First-principles data

* LiVO₂ (#141): PBE calculated band gap 0.00 eV
* ZrGe₂SiO₈ (#10): HSE06 calculated band gap 2.93 eV
* Y₃LuO₆ (#146): PBE calculated band gap 4.56 eV
* TiNbSi2 (Cmmm), +2.4% biaxial strain in the (001) plane: PBEsol calculated band gap 0.00 eV
* TiCo₂NiSi₂ (#26), +3% [100] uniaxial strain, lateral dimensions fixed: PBE calculated band gap 0.00 eV
* SbGaSe2Te (R3m): vdW-DF-C09 calculated band gap 0.00 eV
* CuAl (Fd-3m): LDA calculated band gap 0.00 eV; vs observed: CuAl (body-centered orthorhombic): band gap 0 eV (metallic, no gap)
* InNiO3 (P63/mmc): PW91 calculated band gap 0.00 eV
* WS2 (P63/mmc), -3% biaxial strain in the (0001) plane: HSE06 calculated band gap 1.48 eV; vs observed: unstrained WS2 (P63/mmc): band gap 1.4 eV (indirect, bulk)
* Pd3PtGe2Si2 (Pm), +1% uniaxial strain along [100]: PBEsol calculated band gap 0.00 eV
* K₂CuAsCl₆ (#225), in the K₂CuSbCl₆ lattice: PBEsol calculated band gap 0.47 eV
* InGaAlN₃ (#156): r2SCAN calculated band gap 1.19 eV
* LuScSi₂O₇ (#5), (001) biaxial strain, ε = +3%: HSE06 calculated band gap 6.39 eV
* SnBr4 (P21/c): HSE06@PBE calculated band gap 3.69 eV
* ordered Cd₀.₂₅Mg₀.₇₅S₀.₆₂₅Se₀.₃₇₅ (#156): HSE06@PBE calculated band gap 2.28 eV
* WMoTe4, sheet: PBEsol calculated band gap 1.17 eV